formula	symmetry	theory	minimum optical phonon frequency ω_min at the Γ point (imaginary modes negative) [cm⁻¹]
Rb2PtF6	Fm-3m	r2SCAN	71.09